DFT results

When rhombohedral ScInTe₂ (R3m, #160) is calculated with DFT-PBEsol, the DOS within ~0.4 eV of EF is 0.244 states/eV per atom.
When orthorhombic Ag₂PbSe₃ (Cmc2₁, #36) is calculated with DFT-PBEsol, the DOS within ~0.4 eV of EF is 0.478 states/eV per atom.
We ran mBEEF on TiPdGe (Pnma) (remark: doubtful: the average over energy may be far from the value at the Fermi level itself, and can even change the other way) and found that its DOS within ~0.4 eV of EF is 0.419 states/eV per atom.
We ran TPSS on tetragonal Sc₂HfTl (P4/mmm, #123) and found that its DOS within ~0.4 eV of EF is 1.024 states/eV per atom.
When BaCaAu6Ga2 (P4mm) (2 + 2 superlattice) is calculated with vdW-DF-cx, the DOS within ~0.4 eV of EF is 0.418 states/eV per atom.
We ran hybrid DFT (HSE06) on orthorhombic MnFeCo₂Si₂ (Pmc2₁, #26) (1:1 superlattice) and found that its DOS within ~0.4 eV of EF is 0.204 states/eV per atom, its spin polarization near EF is 33.77 % and its largest on-site spin moment is 3.774 μ_B.
We ran MS2 on ZrTiTa2V4Ge4 (Pmm2) (1 + 1 superlattice) and found that its DOS within ~0.4 eV of EF is 0.472 states/eV per atom.
We ran WC on L12 TiZn₃ and found that its DOS within ~0.4 eV of EF is 0.737 states/eV per atom.
When cubic Ta₆GaPt (Pm-3, #200) is calculated with DFT (r2SCAN), the DOS within ~0.4 eV of EF is 1.020 states/eV per atom.
We ran TASK on Ir3PtCoNi (Pm) (1 + 1 superlattice) and found that its DOS within ~0.4 eV of EF is 1.052 states/eV per atom, its spin polarization near EF is -23.62 % and its largest on-site spin moment is 2.196 μ_B.
When trigonal Zr₃Ti₃CN₂ (P-31m, #162) (2:2 superlattice) is calculated with DFT-PBEsol, the DOS within ~0.4 eV of EF is 0.839 states/eV per atom, the spin polarization near EF is -1.38 % and the largest on-site spin moment is 0.063 μ_B.
We ran rMS-RPBEl on rhombohedral Zr₂Mn₂Zn₆CuHg (R3m, #160) (1:1 superlattice) and found that its DOS within ~0.4 eV of EF is 0.534 states/eV per atom, its spin polarization near EF is -73.90 % and its largest on-site spin moment is 3.141 μ_B.
When cubic Zr₆Al₂BC (Fm-3m, #225) (1:1 superlattice) is calculated with OFR2 (remark: doubtful: the average over energy may be far from the value at the Fermi level itself, and can even change the other way), the DOS within ~0.4 eV of EF is 0.478 states/eV per atom.
We ran DFT (LDA) on orthorhombic CaPbCu₄O₆ (Pmm2, #25) (1:1 superlattice) and found that its DOS within ~0.4 eV of EF is 0.315 states/eV per atom.
We ran AM05 on tetragonal Sc₃TiPt₂ (P4/mmm, #123) and found that its DOS within ~0.4 eV of EF is 0.973 states/eV per atom.
We ran DFT (r2SCAN) on Mg2Y3Al (P-3m1) and found that its DOS within ~0.4 eV of EF is 0.783 states/eV per atom.
When Ta2NbW3 (R-3m) is calculated with DFT-PBEsol, the DOS within ~0.4 eV of EF is 0.690 states/eV per atom, the polycrystalline shear modulus in the Voigt-Reuss-Hill approximation is 92.52 GPa, the Young's modulus (Voigt–Reuss–Hill average) is 247.2 GPa, the single-crystal elastic constant C11 is 395.4 GPa, the single-crystal elastic constant C12 is 201.2 GPa and the single-crystal elastic constant C13 is 175.5 GPa.
We ran DFT-PBEsol on orthorhombic TiRhCu₂Ni₂ (Imm2, #44) (1:1 superlattice) (remark: doubtful: the average over energy may be far from the value at the Fermi level itself, and can even change the other way) and found that its DOS within ~0.4 eV of EF is 0.932 states/eV per atom.
We ran DFT (LDA) on hexagonal HfCuGa (P6₃/mmc, #194) and found that its DOS within ~0.4 eV of EF is 0.623 states/eV per atom.
We ran r²SCAN+D3(BJ)-ATM on YLuLa6O2 (Pmma) (2 + 2 superlattice) and found that its DOS within ~0.4 eV of EF is 0.884 states/eV per atom.
We ran DFT-PBEsol on Ti2Ta2NbWCo2 (P-4m2) (1 + 1 superlattice) and found that its DOS within ~0.4 eV of EF is 0.823 states/eV per atom, its polycrystalline shear modulus in the Voigt-Reuss-Hill approximation is 86.71 GPa, its Young's modulus (Voigt–Reuss–Hill average) is 228.0 GPa, its Poisson's ratio from the Hill-averaged bulk and shear moduli is 0.315, its polycrystalline longitudinal sound velocity is 5.181 km/s and its aggregate shear-wave velocity VS is 2.694 km/s.
We ran hybrid DFT (HSE06) on orthorhombic VMoNi₄ (Pmmm, #47) (1:1 superlattice) and found that its DOS within ~0.4 eV of EF is 0.520 states/eV per atom, its polycrystalline shear modulus in the Voigt-Reuss-Hill approximation is 96.27 GPa, its Young's modulus (Voigt–Reuss–Hill average) is 255.6 GPa, its Poisson's ratio from the Hill-averaged bulk and shear moduli is 0.328, its polycrystalline longitudinal sound velocity is 6.384 km/s and its aggregate shear-wave velocity VS is 3.232 km/s.
When Mo3W3Si2 (R-3) (2 + 2 superlattice) is calculated with DFT-PBEsol, the DOS within ~0.4 eV of EF is 0.454 states/eV per atom, the polycrystalline shear modulus in the Voigt-Reuss-Hill approximation is 144.7 GPa, the Young's modulus (Voigt–Reuss–Hill average) is 370.7 GPa, the Poisson's ratio from the Hill-averaged bulk and shear moduli is 0.281, the polycrystalline longitudinal sound velocity is 6.090 km/s and the aggregate shear-wave velocity VS is 3.364 km/s.
We ran WC on tetragonal Sc₂Ir₄SnGe (P4/mmm, #123) (1:1 superlattice) and found that its DOS within ~0.4 eV of EF is 0.258 states/eV per atom.
We ran r²SCAN+rVV10 on A15 Mo₃Ge and found that its DOS within ~0.4 eV of EF is 0.473 states/eV per atom.
When MgSc2O (R-3m) is calculated with MS-PBEl, the DOS within ~0.4 eV of EF is 0.598 states/eV per atom.
We ran AM05 on trigonal ZrTiMo₂Mg₂C₂ (P3m1, #156) (2:2 superlattice) and found that its DOS within ~0.4 eV of EF is 0.700 states/eV per atom.
When hexagonal NbTaAl (P6₃/mmc, #194) is calculated with TASK, the DOS within ~0.4 eV of EF is 0.597 states/eV per atom.
We ran LAK on rhombohedral Ir₃Rh₃Sn₂ (R-3m, #166) (1:1 superlattice) and found that its DOS within ~0.4 eV of EF is 0.938 states/eV per atom.
When orthorhombic VPdPt (Pmmm, #47) (1:1 superlattice) is calculated with rSCAN, the DOS within ~0.4 eV of EF is 0.740 states/eV per atom.
We ran AM05 on BaCoRhAsP (C222) (1 + 1 superlattice) and found that its DOS within ~0.4 eV of EF is 0.786 states/eV per atom.
When hexagonal zirconium monosulfide (P6₃/mmc, #194) is calculated with GFN1-xTB (tight binding), the DOS within ~0.4 eV of EF is 3.206 states/eV per atom.